First-principles data

Formula & Case & Functional & Remark & Result \\
\hline
(0001)-oriented α-Al$_{2}$O$_{3}$ with its surface hydroxylated to 15.3 bridging OH per nm² & surface O atom (bonded to 2 H and 2 Al; donating 3 H bonds to O, donating an H bond to S; level with the adsorbate-free surface's top heavy atom) beside reacted MeSO3H (split into CH3O3S (with no bond to the surface) and H (on O)), areal coverage of 0.73 per square nanometer & r2SCAN ΔSCF on r2SCAN+rVV10 geometries & its lab check passed, but had no case like this; other products may be lower & O 1s binding energy (referenced to the vacuum level of the adsorbate-free surface, calibrated to one measured line) 537.62 eV; XPS chemical shift of O 1s from the substrate component 3.38 eV; initial-state contribution to the O 1s core-level shift relative to the substrate peak 2.59 eV; screening component of the substrate-referenced oxygen 1s binding-energy shift 0.79 eV \\
dimerized Si(100) (2×1) with a monolayer of Cl, one on each dimer atom & O atom (in C2HF3O2; bonded to H and C) of reacted CF3COOH (inserted into a surface Si-Si bond), areal coverage of 0.85 per square nanometer & HSE06 ΔSCF on r2SCAN+rVV10 geometries & other products may be lower & O 1s binding energy (referenced to the vacuum level of the adsorbate-free surface, calibrated to one measured line) 538.75 eV \\
fluorinated m-HfO$_{2}$(001) with 7.6 bridging F/nm² & surface O atom (bonded to H and 2 Hf; 0.1 Å below the adsorbate-free surface's top heavy atom) beside reacted HF (split into F (on Hf) and H (on O)), areal coverage of 0.95 per square nanometer & PBEsol ΔSCF on r2SCAN+rVV10 geometries & its lab check passed, but had no case like this; one of several forms of this termination; the surface is metastable, as it has a lower form; other products may be lower & O 1s binding energy (referenced to the vacuum level of the adsorbate-free surface, calibrated to one measured line) 538.09 eV; XPS chemical shift of O 1s from the substrate component 1.57 eV \\
Ir(111)-(2×2)-O (θ = 1/4, fcc sites) & surface O atom (bonded to Ir, and to C of the adsorbate; 0.9 Å above the adsorbate-free surface's top heavy atom) beside intact adsorbed CF, areal coverage of 0.98 per square nanometer & r2SCAN ΔSCF on r2SCAN+rVV10 geometries & its lab check passed, but had no case like this; at best metastable, as a reacted form is lower; a bond of the surface opens & O 1s BE (vs. E$_{F}$, one-point calibration to experiment) 531.01 eV \\
α-cristobalite SiO2(101) with 2.4 OSiMe3 and 2.4 OH per nm² & O atom (bonded to C and Si of the surface; accepting an H bond from O) of reacted atomic O (turned into CH3O (with CH3 from the slab, on Si)), coverage 0.61 per nm² & r2SCAN ΔSCF on r2SCAN+rVV10 geometries & its lab check passed, but had no case like this; one of several forms of this termination; other products may be lower & O 1s binding energy (referenced to the vacuum level of the adsorbate-free surface, calibrated to one measured line) 537.37 eV; XPS chemical shift of O 1s from the substrate component 0.10 eV; initial-state contribution to the O 1s core-level shift relative to the substrate peak 0.18 eV; screening component of the substrate-referenced oxygen 1s binding-energy shift -0.08 eV \\
clean Cu(111) & O atom (bonded to H, and to 3 Cu of the surface) of intact adsorbed OH, areal coverage of 1.14 per square nanometer & PBEsol ΔSCF on r2SCAN+rVV10 geometries & - & O 1s BE (vs. E$_{F}$, one-point calibration to experiment) 531.29 eV \\
clean Ru(0001) & O atom (bonded to H and C, and to Ru of the surface) of intact adsorbed CF3COOH, areal coverage of 0.99 per square nanometer & r2SCAN ΔSCF on r2SCAN+rVV10 geometries & its lab check passed, but had no case like this & O 1s BE (vs. E$_{F}$, one-point calibration to experiment) 532.50 eV \\
model of the nitrided SiO$_{2}$–4H-SiC(11$\bar{2}$0) interface & mean line of the regular O atoms inside the amorphous SiO2 in a stack & r2SCAN ΔSCF on HSE06 geometries & one small model of the interface & O 1s core-electron binding energy (CEBE) from the 4H-SiC VBM, with one-line calibration to experiment 531.55 eV \\
Si-terminated bare CoSi$_{2}$(111) surface (outermost trilayer Si-Co-Si) & O atom (bonded to C) of intact adsorbed CO, areal coverage of 0.91 per square nanometer & PBEsol ΔSCF on r2SCAN+rVV10 geometries & its lab check passed, but had no case like this & O 1s BE (vs. E$_{F}$, one-point calibration to experiment) 532.03 eV \\
hydroxylated ($\bar{1}$11) surface of monoclinic ZrO$_{2}$ with 4.5 bridging OH groups per nm² & O atom (in C9H17N2O3Zr; bonded to O and C; one of 2 alike) of the adsorbed product of the step O-Zr(C5H5)(NMe2)2* + O3 → O-Zr(NMe2)2(C5H5O3)* (earlier: ZrCp(NMe2)3 binds at O-H and loses NMe2 as HNMe2), areal coverage of 0.75 per square nanometer & r2SCAN ΔSCF on r2SCAN+rVV10 geometries & its lab check passed, but had no case like this; the product may have lower forms; less sure, as electrons probably drifted into a level that the hole pulls down & O 1s binding energy (referenced to the vacuum level of the adsorbate-free surface, calibrated to one measured line) 538.06 eV; XPS chemical shift of O 1s from the substrate component 3.40 eV; screening component of the substrate-referenced oxygen 1s binding-energy shift 1.09 eV \\
amorphous Al2O3 between Mo(110) electrodes & O atom (bonded to 4 Al at 1.82 to 2.08 Å; 3.1 Å into the amorphous Al2O3 from the electrode's outer plane) in a stack & LAK ΔSCF on r2SCAN geometries & atoms' shifts narrowly missed their lab check; one small model of the interface; the stack has a lower, rebuilt form; the oxide's binding energies are probably too high & O 1s BE (vs. E$_{F}$, calibrated to one measured line) 531.35 eV \\
clean RuAl(110) & O atom (in C4O4W; bonded to C; one of 2 alike) of reacted W(CO)6 (split into C4O4W (on Al and Ru) and 2 × CO (on Ru)), areal coverage of 1.00 per square nanometer & r2SCAN ΔSCF on r2SCAN+rVV10 geometries & its lab check passed, but had no case like this; other products may be lower; a charge-transfer final state, so the main line may lie higher & O 1s BE (vs. E$_{F}$, one-point calibration to experiment) 532.01 eV \\
bare TiN(100) & O atom (bonded to C; one of 2 alike) of intact adsorbed CoCp(CO)2, coverage 0.86 per nm² & RPBE ΔSCF on r2SCAN+rVV10 geometries & its lab check passed, but had no case like this; partly dissociated, with a bond stretched by over 18% & O 1s BE (vs. E$_{F}$, one-point calibration to experiment) 532.19 eV \\
amorphous ZrO2 between TiN(001) electrodes with 5.2 more O per nm² & O atom (bonded to 3 Zr at 2.08 to 2.22 Å; 4.0 Å into the amorphous ZrO2 from the electrode's outer plane) in a stack & LAK ΔSCF on r2SCAN geometries & atoms' shifts narrowly missed their lab check; one small model of the interface; the oxide's binding energies are probably too high & O 1s BE (vs. E$_{F}$, calibrated to one measured line) 529.68 eV \\
hydroxylated anatase TiO2(001), with 4.7 terminal OH per nm² & surface O atom (bonded to 2 Ti, and to Ti of the adsorbate; 1.0 Å below the adsorbate-free surface's top heavy atom) beside the adsorbed product of the step O-TiCl3* + H2O → O-TiCl2(OH)* + HCl (earlier: TiCl4 binds at O-H and loses Cl as HCl), coverage 0.78 per nm² & PBEsol ΔSCF on r2SCAN+rVV10 geometries & its lab check passed, but had no case like this; the real surface's full reconstruction is left out; the product may have lower forms & O 1s binding energy (referenced to the vacuum level of the adsorbate-free surface, calibrated to one measured line) 535.72 eV; XPS chemical shift of O 1s from the substrate component 0.03 eV \\
SiO2 on Si(001) (model 4) & mean line of the regular O atoms inside the amorphous SiO2 in a stack & PBEsol ΔSCF on HSE06 geometries & one small model of the interface & O 1s binding energy relative to the Si valence band maximum, calibrated to one experimental peak 532.78 eV \\
pristine Si$_{0.5}$Ge$_{0.5}$(100) with buckled dimers in a p(2×2) arrangement & O atom (bonded to H and C) of intact adsorbed hexafluoroacetylacetone (enol), areal coverage of 0.82 per square nanometer & PBEsol ΔSCF on r2SCAN+rVV10 geometries & its lab check passed, but had no case like this; one random arrangement of the alloy & O 1s binding energy (referenced to the vacuum level of the adsorbate-free surface, calibrated to one measured line) 537.76 eV \\
clean AlN(10$\bar{1}$0) & O atom (bonded to C, and to Al of the surface) of intact adsorbed acetylacetone (enol), areal coverage of 1.08 per square nanometer & HSE06 ΔSCF on r2SCAN+rVV10 geometries & its lab check passed, but had no case like this; at best metastable, as a reacted form is lower & O 1s binding energy (referenced to the vacuum level of the adsorbate-free surface, calibrated to one measured line) 536.25 eV \\
Mo(110) with half a monolayer of O adsorbed at three-fold hollows in a (2×1) pattern & surface O atom (bonded to 3 Mo, and to Hf of the adsorbate; 0.1 Å above the adsorbate-free surface's top heavy atom; one of 2 alike) beside intact adsorbed Hf(OMe)4, areal coverage of 0.89 per square nanometer & PBEsol ΔSCF on r2SCAN+rVV10 geometries & its lab check passed, but had no case like this & O 1s BE (vs. E$_{F}$, one-point calibration to experiment) 530.88 eV \\